First-principles data

At the PET-OMat-S (machine-learned potential) level, ZrInSb2 (No. 38) shows an isotropic shear modulus μ (Hill approximation) of 24.99 GPa, a VRH Young's modulus of 66.85 GPa, a ν (Hill average) of 0.337, a polycrystalline longitudinal sound velocity of 3.721 km s⁻¹, a transverse elastic wave velocity in the polycrystal of 1.844 km s⁻¹ and a θD from elastic constants of 209.7 K.

At the PET-OMAD-S (machine-learned potential) level, Sc6PtAl2 (No. 189) shows an isotropic shear modulus μ (Hill approximation) of 35.48 GPa, a VRH Young's modulus of 90.57 GPa, a C11 of 118.3 GPa, a C12 of 45.00 GPa, a C13 of 51.14 GPa and a C33 of 82.93 GPa.

At the PET-MAD-S 1.6 (machine-learned potential) level, BeZn3STe3 (No. 160) shows an isotropic shear modulus μ (Hill approximation) of 30.55 GPa, a VRH Young's modulus of 77.43 GPa, a C11 of 102.8 GPa, a C12 of 35.62 GPa, a C13 of 28.29 GPa and a C33 of 109.3 GPa.

At the SevenNet-l3i5 (machine-learned potential) level, BiScO2S (No. 99) shows an isotropic shear modulus μ (Hill approximation) of 20.63 GPa, a VRH Young's modulus of 57.47 GPa, a C11 of 156.8 GPa, a C12 of 82.73 GPa, a C13 of 63.78 GPa and a C33 of 101.5 GPa.

At the PET-OMAD-S (machine-learned potential) level, CdSbP (No. 24) shows an isotropic shear modulus μ (Hill approximation) of 24.00 GPa, a VRH Young's modulus of 59.68 GPa, a ν (Hill average) of 0.243, a polycrystalline longitudinal sound velocity of 3.507 km s⁻¹, a transverse elastic wave velocity in the polycrystal of 2.043 km s⁻¹ and a θD from elastic constants of 229.2 K.

According to SevenNet-l3i5+D3(BJ) (machine-learned potential), BaTiNb2O8 (C2/m) has an isotropic shear modulus μ (Hill approximation) of 23.88 GPa, a VRH Young's modulus of 59.02 GPa, a ν (Hill average) of 0.236, a polycrystalline longitudinal sound velocity of 4.071 km s⁻¹, a transverse elastic wave velocity in the polycrystal of 2.394 km s⁻¹ and a θD from elastic constants of 309.9 K.

According to SevenNet-0 (machine-learned potential), RbLiZnSe2 (No. 119) has an isotropic shear modulus μ (Hill approximation) of 10.24 GPa, a VRH Young's modulus of 26.44 GPa, a C11 of 48.68 GPa, a C12 of 10.98 GPa, a C13 of 11.54 GPa and a C33 of 29.21 GPa.

According to AM05, cesium lithium sulfate (CsLiSO4) (No. 216) has an isotropic shear modulus μ (Hill approximation) of 19.07 GPa, a VRH Young's modulus of 48.85 GPa, a C11 of 55.14 GPa, a C12 of 28.19 GPa and a C44 of 24.06 GPa.

At the PBEsol level, LiSn2Cl5 (P1) shows an isotropic shear modulus μ (Hill approximation) of 6.62 GPa, a VRH Young's modulus of 16.72 GPa, a ν (Hill average) of 0.263, a polycrystalline longitudinal sound velocity of 2.515 km s⁻¹ and a transverse elastic wave velocity in the polycrystal of 1.427 km s⁻¹.

At the PET-MAD-S 1.6 (machine-learned potential) level, HfTaCS (No. 187) shows an isotropic shear modulus μ (Hill approximation) of 115.0 GPa, a VRH Young's modulus of 285.3 GPa, a C11 of 317.6 GPa, a C12 of 93.91 GPa, a C13 of 127.0 GPa and a C33 of 317.6 GPa.

According to optB88-vdW, LiYRhSb (No. 216) has an isotropic shear modulus μ (Hill approximation) of 45.99 GPa, a VRH Young's modulus of 119.1 GPa, a C11 of 137.1 GPa, a C12 of 76.88 GPa and a C44 of 61.06 GPa.

According to PET-OMat-S (machine-learned potential), Pt8AgAu (No. 10) has an isotropic shear modulus μ (Hill approximation) of 45.04 GPa, a VRH Young's modulus of 126.2 GPa, an ω_max(Γ) of the simulation cell of 193.7 1/cm, an enthalpy of mixing ΔH_mix from the R-3m end members Pt4Ag and Pt4Au of -5.144 meV atom⁻¹, a ν (Hill average) of 0.401 and a polycrystalline longitudinal sound velocity of 3.752 km s⁻¹.

According to MACE-MPA-0 (machine-learned potential), Zn2InGa3O8 (No. 166) has an isotropic shear modulus μ (Hill approximation) of 69.00 GPa, a VRH Young's modulus of 180.8 GPa, a C11 of 262.3 GPa, a C12 of 114.9 GPa, a C13 of 97.30 GPa and a C33 of 285.7 GPa.

According to r2SCAN, Y4Ti4Ga3Ge (I4mm) (remark: doubtful) has an isotropic shear modulus μ (Hill approximation) of 48.48 GPa, a VRH Young's modulus of 120.7 GPa, a C11 of 183.7 GPa, a C12 of 16.52 GPa, a C13 of 42.69 GPa and a C33 of 138.7 GPa.

At the SevenNet-0 (machine-learned potential) level, Mn3FeAl4 (No. 123) shows an isotropic shear modulus μ (Hill approximation) of 61.52 GPa, a VRH Young's modulus of 161.8 GPa, a C11 of 183.7 GPa, a C12 of 123.7 GPa, a C13 of 126.8 GPa and a C33 of 189.4 GPa.

At the PBEsol level, LiScTe2 (No. 166) shows an isotropic shear modulus μ (Hill approximation) of 24.94 GPa, a VRH Young's modulus of 61.73 GPa, a C11 of 82.72 GPa, a C12 of 21.93 GPa and a C13 of 21.98 GPa.